Calculated properties

monoclinic hafnium oxide, Sn-Ca pair (Sn_Hf–Ca_Hf), charge -1, spin 1/2, about C1 symmetry, nucleus: O with 1 Sn at 2.00 Å, 1 Hf at 2.09 Å, 1 O at 2.16 Å and 1 Ca at 2.44 Å, with the most spin by HSE06 (remark: this charge is never the stable one) -> principal ¹⁷O hyperfine value (smallest in size) 31.2 MHz, principal ¹⁷O hyperfine value (middle in size) 32.5 MHz, principal ¹⁷O hyperfine value (largest in size) -206 MHz, core-polarization part of the isotropic ¹⁷O hyperfine coupling 68.4 MHz